Computed values

wurtzite AlN (space group P63mc), Ge on Al's site next to Sc on Al's site, charge 0, spin 1/2, about C1 symmetry
functional: DD-PBE0 on HSE06 geometries
remark: this charge is never the stable one
integrated spin density summed over all Al sites: 0.15 electrons
integrated spin density summed over all Ge sites: 0.24 electrons
integrated spin density summed over all N sites: 0.41 electrons
integrated spin density summed over all Sc sites: 0.20 electrons

α-Al2O3 (space group R-3c, No. 167), Si on the Al site next to Cl on the O site, charge -1, spin 1/2, about C1 symmetry
functional: PBEsol on HSE06 geometries
integrated spin density summed over all Al sites: 0.09 electrons
integrated spin density summed over all Cl sites: 0.07 electrons
integrated spin density summed over all O sites: 0.32 electrons
integrated spin density summed over all Si sites: 0.52 electrons

sinoite (N2OSi2), P on the Si site next to Al on the Si site, charge +1, spin 1/2, about C1 symmetry
functional: PBEsol on HSE06 geometries
integrated spin density summed over all Al sites: 0.00 electrons
integrated spin density summed over all N sites: 0.90 electrons
integrated spin density summed over all O sites: 0.11 electrons
integrated spin density summed over all P sites: 0.00 electrons
integrated spin density summed over all Si sites: 0.00 electrons